Computed values

| formula | space group | functional | ΔHf [eV/atom] |
|---|---|---|---|
| Nb2MoIr | P4/mmm, no. 123 | r²SCAN | -0.34 |
| MnFeP4O12 | C2/c | r2SCAN+U | -2.37 |
| YScMgAg | P4mm, no. 99 | r²SCAN | -0.17 |
| MnCo | R-3m, no. 166 | r²SCAN | 0.08 |
| double perovskite Ca2FeWO6 | P21/c | r2SCAN+U | -2.68 |
| Cd6SnO8 | Fm-3m, no. 225 | r²SCAN | -1.38 |
| ScHf2Zr5 | I4/mmm, no. 139 | r²SCAN | 0.08 |
| BaCeCuSe2S | Cmcm, no. 63 | r2SCAN+rVV10 | -1.89 |
| CuRe2O8·4H2O | P-1 | r2SCAN+rVV10 | -1.31 |
| Fe2InI6Cl2 | P1, no. 1 | r2SCAN+U+rVV10 | -0.50 |
| Rb2MgU2Se6 | C2/m | r2SCAN+rVV10 | -1.54 |
| Hf2TiPt9 | P4/mmm | r²SCAN | -1.06 |
| YHf2Rh2 | I4/mmm, no. 139 | r²SCAN | -0.70 |
| Cs3Tb2YSe6 | C2/m, no. 12 | r2SCAN+rVV10 | -2.04 |
| C4H6ClN3O5 | Pca21, no. 29 | r2SCAN+rVV10 | -0.32 |
| NiZn6 | Cmcm, no. 63 | r²SCAN | -0.11 |
| TaNbPdPt | P4mm, no. 99 | r²SCAN | -0.50 |
| Y2ScRh5Si2 | P4/mbm, no. 127 | r²SCAN | -1.06 |
| Y3Ag5 | P-62m, no. 189 | r²SCAN | -0.25 |
| C6H4BF3O2 | P-1 | r2SCAN+rVV10 | -0.83 |
| Ta13Mo3 | Amm2, no. 38 | r²SCAN | -0.06 |
| HgTc2O8 | P-3m1 | r2SCAN+rVV10 | -1.27 |
| SrAg | Pnma, no. 62 | r²SCAN | -0.29 |
| Ba3Al2MoO8 | P-3m1, no. 164 | r2SCAN+U | -3.00 |
| BaAl2Ge2 | I4/mmm | r²SCAN | -0.39 |
| Y2Cu2Bi | P4/mbm, no. 127 | r²SCAN | -0.48 |
| TlAgHgCl5 | C2/c | r2SCAN+rVV10 | -0.80 |
| LaTiF6 | Immm, no. 71 | r2SCAN+U | -4.00 |
| Mo4N3 | Imm2, no. 44 | r²SCAN | -0.46 |
| C15H13AgN8O3 | P-1, no. 2 | r2SCAN+rVV10 | 0.02 |
| Na4Sc3RuO8 | R-3m, no. 166 | r²SCAN | -2.65 |
| MgRuB | Cmcm, no. 63 | r²SCAN | -0.25 |